Calculated properties

clean strained Si(001)-(2×1), ε∥ = −1.5%, reaction Ge (second layer) + Si (top layer) → Ge (top layer) + Si (second layer) (direct exchange between the top two layers; the two bonded atoms swap places directly, with no adatom or vacancy to help), in-plane supercell area 2.29 nm² by r2SCAN+rVV10 (remark: a bare dimer is flat rather than buckled in some state) => zero-point correction to the activation barrier -0.04 eV, zero-point correction to the reaction energy 0.00 eV
low-cristobalite SiO₂(101) with 4.9 single silanol groups per square nanometre, reaction O-SiMe2(NMe2)* + H2O + H2O → O-SiMe2(OH)* + HNMe2 + H2O (co-reactant's ligand exchange; following O-H* + SiMe2(NMe2)2 → O-SiMe2(NMe2)* + HNMe2; the grafted Si is bonded to one O of the surface), in-plane supercell area 1.63 nm² by r2SCAN+rVV10 => zero-point correction to the activation barrier (from the adsorbed state) 0.02 eV, zero-point correction to the transition-state energy (relative to the separated reactants) 0.24 eV, zero-point correction to the co-adsorption energy of both molecules before reaction 0.22 eV, zero-point correction to the reaction energy (from the separated reactants to the separated products) 0.15 eV